Crystal & Case & Theory & Remark & Result \\
\hline
gaseous Ni(CH2CHCH2)Cp & p = 10 Pa, p(N2) = 100 Pa & unimolecular rate theory on ωB97M-V//PBE0-D3(BJ) & this method missed its lab check on main-group rates; the fastest channel needs a change of spin, so may be far slower & log10 of an upper bound on the total one-step unimolecular decomposition rate in s⁻¹ (100 °C) -13.8; log10 of an upper bound on the total one-step unimolecular decomposition rate in s⁻¹ (200 °C) -6.6; log10 of an upper bound on the total one-step unimolecular decomposition rate in s⁻¹ (300 °C) -1.9; log10 of an upper bound on the total one-step unimolecular decomposition rate in s⁻¹ (400 °C) 1.4 \\
gaseous RhH(PF3)4 & p = 10 Pa, p(N2) = 100 Pa & unimolecular rate theory on r2SCAN-D4//PBE0-D3(BJ) & the same calculation in ωB97M-V missed its lab check on main-group rates & log10 of an upper bound on the total one-step unimolecular decomposition rate in s⁻¹ (100 °C) 0.0; log10 of an upper bound on the total one-step unimolecular decomposition rate in s⁻¹ (200 °C) 4.2 \\
gaseous RuI3 & p = 10 Pa, p(N2) = 100 Pa & unimolecular rate theory on CCSD(T)//PBE0-D3(BJ) & the same calculation in ωB97M-V missed its lab check on main-group rates; the program warned about an electronic state; spin-orbit coupling is treated only roughly & log10 of an upper bound on the total one-step unimolecular decomposition rate in s⁻¹ (100 °C) -9.7; log10 of an upper bound on the total one-step unimolecular decomposition rate in s⁻¹ (200 °C) -5.4; log10 of an upper bound on the total one-step unimolecular decomposition rate in s⁻¹ (300 °C) -2.6; log10 of an upper bound on the total one-step unimolecular decomposition rate in s⁻¹ (400 °C) -0.7; temperature at which an upper bound on the total one-step unimolecular decomposition rate reaches 0.01 s⁻¹ 330 °C \\
gaseous Ni(PF3)4 & p = 10 Pa, p(N2) = 100 Pa & unimolecular rate theory on PBE0-D3(BJ) & the same calculation in ωB97M-V missed its lab check on main-group rates & log10 of an upper bound on the total one-step unimolecular decomposition rate in s⁻¹ (100 °C) -1.0; log10 of an upper bound on the total one-step unimolecular decomposition rate in s⁻¹ (200 °C) 3.4; temperature at which an upper bound on the total one-step unimolecular decomposition rate reaches 0.01 s⁻¹ 85 °C \\